Simulation summary

| compound | system | method | remark | result |
|---|---|---|---|---|
| amorphous Ga-Zn oxide (Ga:Zn = 1:2) | Zn atom (bonded to 4 O; 3.98 Å from the defect) at interstitial H (charge +1; as a hydroxyl; nearest metals Zn at 2.4 Å, Zn at 2.5 Å, Zn at 2.6 Å, Zn at 3.2 Å and Zn at 3.2 Å) | LAK on r2SCAN geometries | such values missed their lab check; a learned potential made the glass | quadrupole coupling C_Q of ⁶⁷Zn 18.3 MHz |
| hydroxylated monoclinic HfO2(001), with 7.6 bridging OH per nm² | surface O atom (bonded to 2 Hf, and to Zn of the adsorbate; 0.7 Å below the adsorbate-free surface's top heavy atom; one of 2 alike) beside the adsorbed product of the step O-H* + ZnEt2 → O-ZnEt* + C2H6, coverage 0.95 per nm² | HSE06 ΔSCF on r2SCAN+rVV10 geometries | its lab check passed, but had no case like this; the product may have lower forms | core-level O 1s binding energy (from the vacuum level of the adsorbate-free surface, calibrated to one measured line) 534.83 eV; core-level O 1s binding-energy shift (relative to the substrate's own line) -0.48 eV |
| gaseous GeH2(NCMe) | name: (acetonitrile)dihydridogermanium | binary-encounter-Bethe (BEB) theory on G0W0 levels//ωB97X-D3(BJ) | not checked against measurements | electron energy at the peak of the ionization cross section 62 eV |
| Ag diffusion along the coincidence interface of Ir(111) with O-terminated α-quartz SiO$_2$(0001) | matched at 13:4 surface cells, rotated by 13.9°, SiO2 strained by -0.4% and -0.4% | RPBE | the same calculation in r2SCAN missed its lab check; an idealized interface | energy of the substitutional Ag above the most stable state of Ag there 0.10 eV; energy of the pair of substitutional Ag and a vacancy on Ir sites above the most stable state of Ag there 0.00 eV; energy of the Ag interstitial or interstitialcy above the most stable state of Ag there 0.97 eV |